Simulation summary

NH2/H-terminated AlN(10-10) (one NH2 on each surface Al, one H on each surface N), band of the antisymmetric N-H stretch of weakly hydrogen-bonded NH2 bonded to Al (2 modes per cell) at the reacting site before the step N-H* + SiMe3(NMe2) → N-SiMe3* + HNMe2, A_cell = 0.9 nm² by DFT-PBEsol (remark: not checked against measurements; rough, from few k-points) -> infrared intensity per cell, sum of the two in-plane polarizations 49 km/mol
amorphous In-Ga oxide (In:Ga = 3:1), O atom (of those within 4 Å) whose 1s level changes most at an O vacancy (charge 0) by r2SCAN with half a core hole (remark: such values missed their lab check; a learned potential made the glass; some sites may ionize in a larger cell; some sites aren't minima in HSE06; some sites include a lasting rearrangement of the glass) -> average defect-induced shift in the oxygen K-edge absorption onset over 14 sites, each referenced to the same atom without the defect -0.43 eV, O K-edge XANES onset shift vs. the same atom without the defect (min of 14 sites) -1.16 eV, chemical shift of the O K absorption edge onset relative to the same atom with no defect (top of the range over 14 sites) 0.28 eV, 1σ scatter of the energy shift of the O K-edge XAS onset over 14 sites 0.39 eV, O K-edge XAS onset shift vs. the same atom without the defect (mean of the 5 sites with 2 In and 1 Ga nearest neighbors) -0.35 eV, shift of the onset of the O K-edge absorption (relative to the same atom without the defect, mean over the 4 sites where it's bonded to 3 In) -0.55 eV
hydrogenated amorphous silicon carbide (SiC:H) with 42% H (modelled as Si40C44H60), reaction Si-C + H2 → Si-H + H-C of one molecule with one Si-C bond, at the bond with the lowest transition state found by r2SCAN+rVV10 (remark: barely checked against measurements; the glass is a bond-switching model; probably about 0.2 eV too low, to judge by coupled cluster on molecules) -> E_act with respect to the molecule's most favorable state next to the bond 1.16 eV
CHCHO* → C2H2* + O* on Pt(111) by rev-vdW-DF2 (remark: this method missed its lab check) -> forward activation barrier from the adsorbed reactant 1.71 eV